Calculated properties

## amorphous indium-germanium-arsenic-selenium (20 at.% In, 25 at.% Ge, 6 at.% As and 49 at.% Se)
r2SCAN with HSE06's shift results
remark: a learned potential made the glass
real part of the refractive index at 1550 nm: 3.483

## amorphous Si-Li-Al-O (cation ratio Si:Li:Al = 54:30:16)
r2SCAN with HSE06's shift results
remark: a learned potential made the glass
theoretical band gap energy by the Tauc method: 6.83 eV
real part of the refractive index at 633 nm: 1.521

## amorphous Sb15Te85
a learned potential results
ρ_mass: 6.072 g/cm³
number density: 28.86 atoms/nm³
mean coordination number ⟨r⟩: 3.05

## amorphous GeTe₂Se₂
r2SCAN with HSE06's shift results
remark: a learned potential made the glass; this method failed a lab check: Tauc gap, between like materials
theoretical band gap energy by the Tauc method: 0.962 eV

## amorphous Ge-Ta-Zr-Te-O (cation ratio Ge:Ta:Zr:Te = 59:31:5:5)
r2SCAN with HSE06's shift results
remark: a learned potential made the glass
theoretical band gap energy by the Tauc method: 4.94 eV
real part of the refractive index at 633 nm: 1.863

## amorphous Ga₃Ge₂Se₅
DFT-r2SCAN results
remark: a learned potential made the glass
dielectric constant κ (static): 16.1

## amorphous gallium-tellurium (21 at.% Ga and 79 at.% Te)
r2SCAN+rVV10 results
remark: a learned potential made the glass
mass density ρ_m: 5.510 g/cm³
Young's modulus E: 22.0 GPa
mean coordination: 2.75
avg. bond length: 2.730 angstrom
per-atom formation energy: -0.101 eV atom⁻¹

## amorphous nickel-tantalum-boron-phosphorus (44 at.% Ni, 31 at.% Ta, 18 at.% B and 7 at.% P)
DFT-r2SCAN results
remark: a learned potential made the glass
mass density ρ_m: 11.78 g/cm³
mean coordination: 11.6
avg. bond length: 2.556 angstrom
per-atom formation energy: -0.292 eV atom⁻¹

## amorphous Si-B-Al-O (cation ratio Si:B:Al = 58:34:8)
r2SCAN with HSE06's shift results
remark: a learned potential made the glass
theoretical band gap energy by the Tauc method: 7.88 eV
real part of the refractive index at 633 nm: 1.487

## amorphous Si-Zn-Ga-W-O (cation ratio Si:Zn:Ga:W = 30:29:21:20)
r2SCAN+rVV10 results
remark: a learned potential made the glass
mass density ρ_m: 4.304 g/cm³
Young's modulus E: 55.8 GPa
average cation coordination number: 4.31
avg. bond length: 1.820 angstrom
per-atom formation energy: -2.26 eV atom⁻¹

## amorphous Ga13Te69Se18
r2SCAN+rVV10 results
remark: a learned potential made the glass
mass density ρ_m: 5.471 g/cm³
Young's modulus E: 21.7 GPa
mean coordination: 2.57
avg. bond length: 2.693 angstrom
per-atom formation energy: -0.0835 eV atom⁻¹

## amorphous As30Ge20Te50
r2SCAN with HSE06's shift results
remark: a learned potential made the glass; this method failed a lab check: Tauc gap, between like materials
theoretical band gap energy by the Tauc method: 0.689 eV

## amorphous germanium-tellurium-sulfur (15 at.% Ge, 51 at.% Te and 34 at.% S)
r2SCAN with HSE06's shift results
remark: a learned potential made the glass
real part of the refractive index at 1550 nm: 3.473

## amorphous (Al₀.₆₉B₀.₃₁)₂O₃
r2SCAN+rVV10 results
remark: a learned potential made the glass
mass density ρ_m: 2.862 g/cm³
Young's modulus E: 124 GPa
average cation coordination number: 4.20
avg. bond length: 1.719 angstrom
per-atom formation energy: -3.00 eV atom⁻¹

## amorphous B39C25N25Si11 at 2.916 g/cm³
r2SCAN with HSE06's shift results
remark: a learned potential made the glass; this method failed a lab check: refractive index
real part of the refractive index at 633 nm: 2.640

## amorphous gallium-germanium-selenium (25 at.% Ga, 15 at.% Ge and 60 at.% Se)
r2SCAN with HSE06's shift results
remark: a learned potential made the glass
real part of the refractive index at 1550 nm: 2.590

## amorphous Zr-Nb-La-O (cation ratio Zr:Nb:La = 50:30:20)
r2SCAN+rVV10 results
remark: a learned potential made the glass
mass density ρ_m: 5.456 g/cm³
Young's modulus E: 103 GPa
average cation coordination number: 6.51
avg. bond length: 2.180 angstrom
per-atom formation energy: -3.45 eV atom⁻¹

## amorphous Si-K-Na-O (cation ratio Si:K:Na = 50:28:22)
DFT-r2SCAN results
remark: a learned potential made the glass
dielectric constant κ (static): 5.89

## amorphous Si20As15S65
DFT-HSE06 results
remark: a learned potential made the glass
theoretical E_g excluding tail states: 3.44 eV

## amorphous SiC₁₉ (ρ = 3.284 g/cm³)
r2SCAN+rVV10 results
remark: a learned potential made the glass
Young's modulus E: 745 GPa
mean coordination: 3.93
avg. bond length: 1.583 angstrom
per-atom formation energy: 0.596 eV atom⁻¹
hydrostatic stress (compression positive): 8.1 GPa

## amorphous Si₃₉.₂B₂.₅O₁₀.₅N₄₇.₈
DFT-r2SCAN results
remark: a learned potential made the glass
dielectric constant κ (static): 7.64

## amorphous arsenic-antimony-selenium (7 at.% As, 40 at.% Sb and 53 at.% Se)
r2SCAN with HSE06's shift results
remark: a learned potential made the glass
real part of the refractive index at 1550 nm: 3.515

## amorphous Al72Si18Ca10 oxide
r2SCAN+rVV10 results
remark: a learned potential made the glass
mass density ρ_m: 2.963 g/cm³
Young's modulus E: 120 GPa
average cation coordination number: 4.63
avg. bond length: 1.864 angstrom
per-atom formation energy: -3.19 eV atom⁻¹

## amorphous Al₂₉.₈Si₁₂.₈O₃₁.₆N₂₅.₈
DFT-r2SCAN results
remark: a learned potential made the glass
dielectric constant κ (static): 8.79